r²SCAN run on amorphous In-Zn-O with In:Zn = 1:2, O atom (bonded to 1 In and 3 Zn; 2.90 Å from the defect) at an O vacancy (charge 0; the missing O was bonded to 2 In and 2 Zn; nearest metals Zn at 1.7 Å, In at 1.8 Å, In at 2.1 Å, Zn at 2.9 Å and Zn at 3.5 Å) (remark: such values missed their lab check; a learned potential made the glass; it may ionize in a larger cell; the sign means little, as η is near 1) finished: quadrupole coupling C_Q of ¹⁷O = -2.83 MHz, field-gradient asymmetry η = 0.94
r²SCAN run on low-density amorphous InGaZnO4 (5.24 g/cm³), O atom (bonded to 1 In, 1 Ga and 1 Zn at 1.83 to 2.14 Å), defect-free, quenched sample 3 (remark: such values missed their lab check; a learned potential made the glass) finished: quadrupole coupling C_Q of ¹⁷O = 4.69 MHz, field-gradient asymmetry η = 0.28
HSE06 on r2SCAN geometries run on amorphous InGaZnO_x (In/Ga/Zn molar ratio 2/2/1), O atom (bonded to 1 In, 1 Ga and 1 Zn; 2.78 Å from the defect) at interstitial H (charge -1; as H on metal; nearest metals Ga at 1.6 Å, Ga at 2.4 Å, Zn at 2.5 Å, Zn at 3.0 Å and In at 3.5 Å) (remark: such values missed their lab check; a learned potential made the glass; usually not the lowest form at this charge; includes a lasting rearrangement of the glass) finished: quadrupole coupling C_Q of ¹⁷O = 4.09 MHz
LAK on r2SCAN geometries run on amorphous In-Zn-O with In:Zn = 1:1, O atom (neighbours Zn at 2.06 Å (which has 4 O), In at 2.11 Å (5 O), In at 2.13 Å (5 O), In at 2.15 Å (6 O); 2.65 Å from the defect) at an O vacancy holding one H (charge +1; as H on metal; the missing O was bonded to 3 In and 1 Zn; nearest metals Zn at 2.0 Å, In at 2.2 Å, In at 2.2 Å, In at 2.7 Å and Zn at 3.3 Å) (remark: such values missed their lab check; a learned potential made the glass; the sign means little, as η is near 1) finished: quadrupole coupling C_Q of ¹⁷O = 2.47 MHz, field-gradient asymmetry η = 0.99
r2SCAN with semicore states run on amorphous In-Ga-O with In:Ga = 2:1, O atom (bonded to 3 Ga at 1.90 to 1.97 Å), defect-free, quenched sample 2 (remark: such values missed their lab check; a learned potential made the glass) finished: quadrupole coupling C_Q of ¹⁷O = 5.05 MHz
r²SCAN run on amorphous InGaZnO_x (In/Ga/Zn molar ratio 1/3/6), O atom (bonded to 1 Ga and 3 Zn at 1.87 to 2.03 Å), defect-free, quenched sample 2 (remark: such values missed their lab check; a learned potential made the glass; the sign means little, as η is near 1) finished: quadrupole coupling C_Q of ¹⁷O = -1.41 MHz, field-gradient asymmetry η = 0.95
HSE06 on r2SCAN geometries run on Ga2O3 in the amorphous phase, O atom (bonded to 4 Ga; 3.60 Å from the defect) at interstitial H (charge -1; as H on metal; nearest metals Ga at 1.6 Å, Ga at 2.3 Å, Ga at 2.6 Å, Ga at 2.7 Å and Ga at 3.1 Å) (remark: such values missed their lab check; a learned potential made the glass; usually not the lowest form at this charge; includes a lasting rearrangement of the glass; the sign means little, as η is near 1) finished: quadrupole coupling C_Q of ¹⁷O = -3.15 MHz
LAK on r2SCAN geometries run on amorphous InGaZnO_x (In/Ga/Zn molar ratio 1/1/2), O atom (bonded to 3 In and 1 Zn; 2.57 Å from the defect) at interstitial H (charge -1; as H on metal; nearest metals In at 1.8 Å, In at 1.9 Å, Zn at 2.2 Å, Zn at 2.9 Å and Zn at 3.2 Å) (remark: such values missed their lab check; a learned potential made the glass; usually not the lowest form at this charge; includes a lasting rearrangement of the glass) finished: quadrupole coupling C_Q of ¹⁷O = -1.75 MHz
HSE06 on r2SCAN geometries run on amorphous InGaZnO_x (In/Ga/Zn molar ratio 1/3/2), O atom (bonded to 1 In, 1 Ga and 2 Zn; 3.37 Å from the defect) at an O vacancy holding one H (charge +1; as H on metal; the missing O was bonded to 1 In and 2 Ga; nearest metals Ga at 1.8 Å, In at 2.1 Å, Ga at 2.8 Å, Ga at 3.2 Å and Ga at 3.2 Å) (remark: such values missed their lab check; a learned potential made the glass) finished: quadrupole coupling C_Q of ¹⁷O = -3.05 MHz